With DFT-r2SCAN, we obtain for an ordered alloy with N on 1 of 8 P sites in InP [F-43m] (neutral In8P7N cell of symmetry F-43m, in tension along [111], other stresses relaxed) (remark: past the peak, where the crystal may have given way) a strain energy at 10.3% tensile strain of 82.0 meV per atom.
Calculations on the beryllium-carbon pair (Be_{B}–C_{B}) in hexagonal BN (at the experimental lattice parameters, charge state 0) with DFT-r2SCAN (remark: such values missed their lab check, which had only other elements) yield an initial-state B 1s core-level binding energy shift relative to the pristine crystal for an atom 3.8 Å from the defect center (higher value of 2 inequivalent site types at that distance) of 0.55 eV.
With DFT-HSE06, we obtain for the tantalum-yttrium pair (Ta_{Hf}–Y_{Hf}) in polar orthorhombic HfO2 [Pca21, orthorhombic] (minimum-energy configuration at every charge state) (remark: the supercell may bias an open shell's anisotropy; not checked against measurements) a shift of the defect formation energy on -1.5% hydrostatic volume change, q = -1, Fermi level pinned at the valence band maximum of 124 meV, a shift of the defect formation energy on +1.5% hydrostatic volume change, q = -1, Fermi level pinned at the valence band maximum of -115 meV, a change in defect formation energy at -2% biaxial strain in the (001) plane for charge state -1, with the Fermi level at the VBM of 161 meV, a change in defect formation energy at +2% biaxial strain in the (001) plane for charge state -1, with the Fermi level at the VBM of -171 meV, a ΔE^f (q = -1, EF = Ev, σ ∥ [100], ε = -1%) of -6 meV and a ΔE^f (q = -1, EF = Ev, σ ∥ [100], ε = +1%) of 6 meV.
With DFT-r2SCAN, we obtain for interstitial palladium (Pd_{i}) in zinc-blende AlP a palladium Bader net charge at a total defect charge of 0 of -0.51 e.
With ωB97M-V/C-PCM//B3LYP-D4, we obtain for the aqueous cleavage of the Ti-N bond of TiF3-NHTi(OH)3 (a cluster model of the oxidised surface of a nitride of Ti) by H3PO4 (3 further explicit waters, etchant at 1 mol/L, a path on which the metal first binds the new group) (remark: this method missed its lab check; no saddle was found, so a constrained structure stands in for it; includes the metal's uptake of water; the metal may hold too few waters; forms with a further bridge, which can be much lower, were left out) a ΔG‡(TS2) with respect to the separated reactants for Ti–N bond scission at 25 °C of -85.7 kJ/mol.
With HSE06 on r²SCAN+rVV10 geometries, we obtain for w-ZnO:Cd with Cd at 8.33% of cation sites ((0001) thin film, -3% epitaxial strain, one Zn44Cd4O48 SQS supercell, lowest unconstrained path found for ferroelectric switching of 48 f.u.) (remark: not checked against measurements) a ΔEsw (switching barrier) of 61.0 meV per formula unit.
Calculations on a T-phase (P4mm) PbZr0.5Ti0.5O3 (001) layer between two grounded Ni (001) contacts (16 cation planes thick, ending in (Zr,Ti)O2 below and PbO above, ordered alloy, fcc Ni strained to fit the film, single domain, at the bottom electrode) with PBEsol with a finer k-mesh on r²SCAN+rVV10 geometries (remark: the same calculation in r2SCAN+rVV10 missed its lab check; an interface reacted; carriers spilled into the film in r2SCAN+rVV10, so barriers and fields reflect a pinned band edge, not the interface; includes any change in the interface's bonding) yield a ferroelectric modulation of the electron barrier height (polarisation away from minus towards the electrode) of 1.44 eV.
Calculations on the scandium-nitrogen pair (Sc_{Al}–N_{i}) in AlN (charge -1, Cs symmetry, local vibrational mode: the 2nd highest of 2, mainly a stretch of Al-N) with DFT-r2SCAN (remark: may lie within the host's longitudinal optical band) yield a vibrational frequency in the harmonic approximation of 910 cm^-1.
Calculations on substitutional gold (Au_{C}) in C [Fd-3m, cubic] (charge -2, spin 1/2, about Cs symmetry, nucleus: C with 4 C at 1.52 to 1.55 Å, 2.32 Å from the atom with the most spin, mean of 2 alike) with DD-PBE0 on HSE06 geometries yield an isotropic ¹³C hyperfine coupling constant of 32.2 MHz, a dipolar ¹³C hyperfine coupling constant T (A∥ = a_iso + 2T) of 2.87 MHz and a local spin population from Voronoi analysis of 0.025 electrons.
With rev-vdW-DF2, we obtain for subsurface S interstitial in Al-terminated γ-TiAl(110) (indices of the four-atom cell, 1.5 S atoms/nm², most stable site up to 2.15 Å deep) (remark: metastable, as a structure with a displaced host atom lies lower) a vertical position of S above the clean surface's outermost atoms of -2.43 angstrom, a minimum S–Ti interatomic distance of 2.28 angstrom, a minimum S–Al interatomic distance of 2.31 angstrom and a Bader charge on S of -1.95 e.
Calculations on the bound vacancy–carbon pair in Re [P63/mmc, hexagonal] (C at a site neighboring 5 Re) with PBEsol on rescaled r²SCAN geometries (remark: not checked against measurements) yield an interstitial C–vacancy binding energy without zero-point correction (positive = attractive) of 0.57 eV and a C–vacancy binding energy (relative to interstitial C, positive for attraction, with r2SCAN ZPE correction) of 0.58 eV.
With PBEsol ΔSCF on r²SCAN+rVV10 geometries, we obtain for a C atom (bonded to O and Ru; one of 3 alike) of intact adsorbed tricarbonyl(1,3-cyclohexadiene)ruthenium on hydroxylated monoclinic ZrO2(-111) surface (4.5 bridging OH/nm²) (adsorbate coverage of 0.75 per nm²) (remark: its lab check passed, but had no case like this) a C 1s binding energy (referenced to the vacuum level of the adsorbate-free surface, calibrated to one measured line) of 292.42 eV.
With DFT-PBEsol, we obtain for aluminum atoms randomly occupying silicon lattice sites in NiSi [Pnma, orthorhombic] (defect-to-lattice-site ratio 3.1:100, corresponding to 6% of the silicon positions) a typical Al–Al nearest-neighbor distance of 4.53 angstrom, a typical dNN(Al→Si) of 2.67 angstrom, a typical dNN(Al→Ni) of 2.36 angstrom, a typical Si–Si nearest-neighbor distance of 2.64 angstrom, a typical dNN(Si→Ni) of 2.27 angstrom and a typical Ni–Ni nearest-neighbor distance of 2.64 angstrom.
Calculations on V_O–F complex near the a-La2O3/a-SiO2 interface (0.5 Å from interface 1 on the amorphous La2O3 side) with DFT-r2SCAN (remark: one site in one model; not checked against measurements) yield a binding energy of F relative to a free F atom (positive if bound), charge state +1 before and after binding of 6.86 eV and a binding energy Eb referenced to an isolated F atom, positive for a bound state, for the Fermi level at the middle of the amorphous La2O3 band gap of 6.59 eV.
Calculations on YCoSi2 [Cmcm] with r²SCAN+SOC (remark: not checked against measurements) yield a squared Drude plasma frequency (ħω_p)² along a of 24.9 eV², a bb component of the squared intraband plasma frequency, (ħω_p,bb)² of 7.82 eV² and a (ħω_p,c)² of 32.8 eV².
Calculations on the magnesium-fluorine pair (Mg_{Si}–F_{i}) in 4H-SiC [P63mc, hexagonal] (k configuration on the Si sublattice, M(q = +1) = 2 μ_B, M(q = 0) = 1 μ_B) with HISS (remark: the spin is unsure; such values missed their lab check) yield a structural relaxation energy of the q = +1 state from the atomic positions of the q = 0 state of 0.50 eV, a Huang–Rhys factor for lattice relaxation after the charge-state change 0 → +1, evaluated in charge state +1 of 14, an effective mode energy in charge state +1, one-dimensional +1/0 configuration coordinate of 32 meV, a structural relaxation energy of the q = 0 state from the atomic positions of the q = +1 state of 0.62 eV, a Huang–Rhys factor for lattice relaxation after the charge-state change +1 → 0, evaluated in charge state 0 of 16 and an effective mode energy in charge state 0, one-dimensional +1/0 configuration coordinate of 34 meV.